Simulation summary

- N_O in amorphous Ga-Zn oxide (Ga:Zn = 1:5), mean value over the sites: r2SCAN (remark: a learned potential made the glass; not checked against measurements, and a related check on crystals missed; the RPA puts such levels lower in energy) (+1/-1) charge transition level below the CBM 0.85 eV
- CH3CH(CH3)NC(CH3)(O)NC(CH3)CH3 adsorbed on Co(0001): r²SCAN+rVV10//rev-vdW-DF2 (remark: the same calculation in rev-vdW-DF2 missed its lab check) formation energy relative to CH<sub>4</sub>(g), NH<sub>3</sub>(g), H<sub>2</sub>O(g) and H<sub>2</sub>(g) 7.21 eV
- H-covered Si<sub>0.5</sub>Ge<sub>0.5</sub>(100)-(2×1) in which both atoms of every dimer carry one H each, reaction Si-H* + Si2H6 → Si-SiH2(SiH3)* + H2, slab cell with a surface area of 1.22 nm²: optB88-vdW//r²SCAN+rVV10 (remark: not checked against measurements; one random arrangement of the alloy; other bonds change too) reaction energy before product desorption, relative to the separated reactants -0.46 eV, overall energy change of reaction from isolated reactants to isolated products -0.43 eV, E<sub>des</sub> of the gaseous product 0.04 eV
- second transition state in the aqueous cleavage of the B-F bond of [B(OH)3-F]⁻ by OH⁻, 3 further explicit waters, etchant at 1 mol/L, dissociative path; at this point: B-O forms and H transfer: B3LYP-D4/C-PCM (remark: continuum solvation is poor at so high a charge) B(central)–F(leaving) bond length 3.516 Å, imaginary frequency magnitude 271 cm⁻¹, bond-forming B–O distance 1.947 Å, ∠(incoming group···central atom–leaving group) 97 deg
- bare C54-TiSi2(001), reaction Ru(acac)2(CO)2 → Ru(acac)2(CO)* + CO* (with further changes of bonds; Ru(acac)2(CO)2 = bis(acetylacetonato)dicarbonylruthenium), 1.57 nm² cell, gas at 10 Pa: transition-state theory on rev-vdW-DF2//r²SCAN+rVV10 (remark: this method missed its lab check on sticking probabilities; a lower path may exist; a lower, reacted state exists; includes a rearrangement of the surface; the adsorbed molecule has a nearly broken bond; the slab has a lower form; with estimated vibrations) log10 of the forward rate constant from the adsorbed state (s⁻¹) at 250 °C -7.9
- 3C-SiC (F-43m) with N on 3.12% of the C sites (1.5×10²¹ cm⁻³), periodic array of neutral dopants, at the undoped r2SCAN lattice, no spin-orbit coupling: LAK on r²SCAN geometries (remark: not checked against measurements) ratio of free-electron concentration to dopant concentration 1
- amorphous In-Ga-Zn oxide (In:Ga:Zn = 2:1:1), Zn atom (bonded to 4 O; 2.73 Å from the defect) at interstitial H (charge -1; as a hydroxyl; nearest metals Ga at 2.4 Å, Zn at 2.5 Å, In at 2.6 Å, Zn at 2.7 Å and Ga at 3.1 Å): r2SCAN (remark: such values missed their lab check; a learned potential made the glass; metals trap two of the electrons, and in HSE06 such forms are almost never as stable as charge +1; includes a lasting rearrangement of the glass) C_Q (e²qQ/h) of ⁶⁷Zn -11.4 MHz, quadrupole asymmetry parameter η 0.82
- H-transfer step from adsorbed CH<sub>3</sub>CH<sub>2</sub>CH<sub>2</sub> to the Rh(211) surface, CH<sub>3</sub>CH<sub>2</sub>CH<sub>2</sub>* → CH<sub>3</sub>CH<sub>2</sub>CH* + H*: harmonic transition-state theory on rev-vdW-DF2 (remark: this method missed its lab check on barriers) log10 of the forward rate constant in s⁻¹ at 200 °C 10.6, log10 of the forward rate constant in s⁻¹ at 300 °C 11.0, log10 of the forward rate constant in s⁻¹ at 400 °C 11.3, log10 k<sub>b</sub> (s⁻¹ per site, unit coverages) at 300 °C 8.2
- near-interface O vacancy in Al<sub>2</sub>O<sub>3</sub>/Ge(001), 3.4 Å inside the a-Al<sub>2</sub>O<sub>3</sub> layer, measured from interface 2 at the lower Ge (001) face, site with 3 Al neighbours: HSE06 (remark: one site in one model) spin-only total magnetic moment of the supercell, charge state +1 1 Bohr magnetons, minimum Al–Al distance across the vacancy (q = +1) 3.68 Å, maximum on-site spin moment from Hirshfeld partitioning, on Al, charge state +1 0.43 Bohr magnetons
- Pt(110) + 13.8 Cl/nm² (adsorbed on the bare surface), A = 0.87 nm² per surface cell: r²SCAN+rVV10 (remark: a rebuilt layer, which a real surface needn't reach; its electronic state is in doubt; r2SCAN+rVV10's magnetism here may be an artefact; this method missed its lab check on level shifts) vacuum level relative to the Fermi level 7.41 eV, work function change upon surface modification 2.07 eV
- bare Mo(110) versus amorphous SiO2 with 4.1 OH per nm², initial uptake of bis(ethylbenzene)molybdenum after the inhibitor acetic acid (100 Pa; a layer with a one-molecule gap in each cell wherever it stays), precursor at 10 Pa: transition-state theory on rev-vdW-DF2//r²SCAN+rVV10 (no better than guessing on published processes) (remark: this method missed its lab check on sticking probabilities; first steps on ideal surfaces, not a film's selectivity; one patch of a glass that a learned potential made; the slab has a lower form; this approach missed its lab check on selectivity; uptake on SiO2 is rough) base-10 logarithm of the uptake rate on Mo(110) relative to SiO<sub>2</sub> at 150 °C 21.2
- cyclo[C(C)CHCHCHCH]* → cyclo[C(C)CCHCHCH]* + H* on Ir(111): RPBE//rev-vdW-DF2 activation barrier relative to the adsorbed reactant 0.84 eV
- gaseous 2-C4F6, name: hexafluoro-2-butyne: binary-encounter-Bethe (BEB) theory on Hartree-Fock orbitals with an ωB97M-V threshold (remark: not checked against measurements) electron energy E<sub>max</sub> at peak ionization cross section 116 eV
- OH-covered wurtzite ZnO(0001) with 5.6 bridging OH groups per nm², reaction O-H* + ZrCl4 → O-ZrCl3* + HCl (first ligand exchange), lateral cell area of 1.08 nm²: HSE06-D3(BJ)//r²SCAN+rVV10 (remark: not checked against measurements; the polar slab has an unscreened field) reaction energy after desorption of the gaseous product, relative to the separated reactants -2.39 eV, reaction energy at the most stable site found, from separated reactants to separated products -2.69 eV
- a free-standing (110) film of 8 cation layers cut from tetragonal (P42/nmc) HfO2, indexed on a 3.6 × 3.6 × 5.2 Å cell, in-plane lattice relaxed, with areas as cut, bare: HSE06 on r²SCAN+rVV10 geometries (remark: not checked against measurements; the k-mesh can miss a band edge) mean IE of the two faces 8.44 eV, mean electron affinity of the two faces 3.11 eV, computed bandgap (counting any surface states) 5.33 eV
- gas-phase reaction Ti(OiPr)4 + H2O → Ti(OH)(OiPr)3 + iPrOH: ωB97M-V//PBE0-D3(BJ) (remark: not checked against measurements; the saddle lies below the separated products; the barrier from the reactants' complex may be much higher) enthalpy of activation at 298 K (one step, relative to separated reactants) 13.9 kJ mol⁻¹, G<sub>TS</sub> − ΣG(separated reactants) at 298 K and 1 bar, one step 60 kJ mol⁻¹, G<sub>TS</sub> − ΣG(separated reactants) at 500 K and 1 bar, one step 91 kJ mol⁻¹, G<sub>TS</sub> − ΣG(separated reactants) at 700 K and 1 bar, one step 122 kJ mol⁻¹
- aniline adsorbed on TiN(111), with a full layer of O in the places of the next N, molecular adsorption, coverage 1.08 nm⁻²: RPA@PBEsol//r²SCAN+rVV10 (remark: not checked against measurements; an idealized termination; a bond of the surface opens) adsorption energy (negative if bound) -0.73 eV
- pristine Ru(0001), reaction HfCl4 → HfCl3* + Cl* at a full inhibitor layer of ethanethiol (bound by EtSH → C2H5S* + ½ H2; 6.3 per nm²), slab cell with a surface area of 1.57 nm²: r²SCAN+rVV10 (remark: not checked against measurements; the inhibitors move aside, over an unknown barrier) reaction energy before product desorption, relative to the separated reactants 0.98 eV
- AlPt (space group P2<sub>1</sub>3, cubic), free-standing (100) slab, 2.19 nm thick,, 18 atomic planes, top and bottom Al/Pt-terminated and truncated 0.92 Å above the next Al/Pt plane: PBEsol on rescaled r²SCAN geometries DOS at E<sub>F</sub> 0.146 states/(eV atom)
- the gas-phase dissociation MgH2 → MgH + H: ωB97M-V//ωB97X-D3(BJ) (remark: not checked against measurements) bond cleavage energy at 0 K 3.06 eV
- slab model of the orthorhombic Pca21 ZrO<sub>2</sub> (100) surface (free-standing, 6 cation layers), c as polar axis, both surfaces N-substituted, each with 1 × 2 N replacing 1 × 3 O per 26 Å²: HSE06 on r²SCAN+rVV10 geometries (remark: not checked against measurements; the k-mesh can miss a band edge) surface ionization potential on the side where the vacuum level lies higher 6.75 eV, lower of the two faces' vacuum levels minus the valence band edge energy 6.71 eV, χ (face with higher E<sub>vac</sub>) 2.79 eV, electron affinity of the surface with the lower vacuum level 2.75 eV, computed bandgap (counting any surface states) 3.96 eV
- indium gallium zinc oxide (space group P2/m, monoclinic), complex of a Mg-on-Zn substitution and a F interstitial, Ga and Zn ordered in rows, charge 0, spin 1/2, about C1 symmetry, nucleus: In with 6 O at 2.16 to 2.23 Å, 5.09 Å from the atom with the most spin: PBEsol on HSE06 geometries (remark: a lower, rearranged state exists) quadrupolar coupling constant C<sub>Q</sub> of ¹¹⁵In 188 MHz, Voronoi atomic spin population ρ -0.001 electrons
- gas-phase reaction between NbCl<sub>5</sub> and CH<sub>3</sub> yielding NbCl<sub>4</sub> and CH<sub>3</sub>Cl by abstraction: CCSD(T)//ωB97X-D3(BJ) (remark: the same calculation in ωB97M-V missed its lab check on transition metals' reaction enthalpies) heat of reaction ΔH at 298 K -66.6 kJ mol⁻¹
- Si(100)-(2×1), with one H on each dimer atom, reaction Si-H* + AlCl3 → Si-AlCl2* + HCl (ligand exchange on a hydrogen-ended surface), 1.18 nm² cell: transition-state theory on HSE06-D3(BJ)//r²SCAN+rVV10 (remark: not checked against measurements; the products lie above the transition state) lg(k/s⁻¹), adsorbed state → TS, at 400 °C 2.8
- SiCl<sub>3</sub> adsorbed on the silicon-terminated (112) face of tetragonal MoSi<sub>2</sub> already covered with 7.3 nitrogen atoms per square nanometer, lateral cell area: 1.24 nm²: optB88-vdW//rev-vdW-DF2 (remark: the same calculation in rev-vdW-DF2 missed its lab check on clean surfaces; the surface itself rearranges; the layer rearranges into a lower form than its reference; an adsorbed state may be short-lived; may include a further rebuilding of the surface) coverage-induced change in adsorption energy from the clean surface (positive if weaker) 0.38 eV
- bare Cu(111), tetrakis(ethylmethylamido)hafnium adsorbed on a full inhibitor layer of butanethiol (bound by BuSH → C4H9S* + ½ H2; 6.1 per nm²), 1.48 nm² cell: transition-state theory on optB88-vdW//r²SCAN+rVV10 (remark: not checked against measurements; with estimated vibrations) 150 °C rate constant for desorption as the intact molecule, as log10(k/s⁻¹) 11.8
- pristine W(110), reaction [S]* + Zr(NMe2)4 → NMe2* + [S]Zr(NMe2)3* (Zr(NMe2)4 = tetrakis(dimethylamido)zirconium) at a full inhibitor layer of butanethiol (bound by BuSH → C4H9* + S* + ½ H2; 2.7 per nm²), 1.48 nm² supercell, gas pressure 10 Pa: transition-state theory on rev-vdW-DF2//r²SCAN+rVV10 (remark: not checked against measurements; from a constrained structure, not a true saddle; with estimated vibrations) log10 of the forward rate constant from the adsorbed state (s⁻¹) at 250 °C 0.1
- the gas-phase dissociative electron attachment e⁻ + C6HF5 → C6F5⁻ + H, parent molecule: pentafluorobenzene: PBE0-D3(BJ)//ωB97X-D3(BJ) (remark: not checked against measurements) reaction threshold energy from thermochemistry at 0 K 1.92 eV
- reactant-side complex (gas-phase insertion, MoCl<sub>4</sub> + SiH<sub>2</sub> → Mo(SiH<sub>2</sub>Cl)Cl<sub>3</sub>), on the triplet surface: r²SCAN-D4//ωB97X-D3(BJ) (remark: not checked against measurements) enthalpy at 298 K with respect to the infinitely separated reactants -111.0 kJ mol⁻¹
- a free-standing (011) film of 8 cation layers cut from polar orthorhombic (Pca21) Hf0.5Zr0.5O2, polar axis c, Hf and Zr in alternate planes, at +3% biaxial strain, with 1 × (OH⁻ added on the positive face and H⁺ added on the negative face) per 40 Å² cell: r²SCAN+rVV10 (remark: not checked against measurements; sensitive to the arrangement of H; the k-mesh can miss a band edge) electron affinity χ of the positively poled surface, referenced to the bulk conduction band minimum 2.99 eV, electron affinity from the bulk CBM at the negative polar surface 1.22 eV
- Al<sub>3</sub>Pd<sub>2</sub> (space group P-3m1, trigonal), 0.2 at.% Al-rich: RPBE + transition-state theory with r²SCAN vibrations (remark: the same calculation in r2SCAN missed its lab check on diffusion in compounds; a lower path may exist) Arrhenius activation energy of the c-axis mass-transport diffusion coefficient of complete formula units (not a tracer coefficient) at 300 °C 2.72 eV, common logarithm of the c-axis net-transport diffusivity (not the tracer value) of whole formula units in cm²/s at 100 °C -37.9, common logarithm of the c-axis net-transport diffusivity (not the tracer value) of whole formula units in cm²/s at 300 °C -25.0, common logarithm of the c-axis net-transport diffusivity (not the tracer value) of whole formula units in cm²/s at 400 °C -21.5
- Zr4Al3 (space group P6/mmm), (11-20) top surface, current along [0001], single crystal with fully diffuse surfaces: r²SCAN + a Boltzmann size-effect model (remark: not checked against measurements; its bulk resistivity comes from a calculation that missed its lab check) resistivity at 295 K for a film thickness of 5 nm 18.1 μΩ·cm, resistivity at 295 K for a film thickness of 10 nm 16.5 μΩ·cm, resistivity at 295 K for a film thickness of 20 nm 15.6 μΩ·cm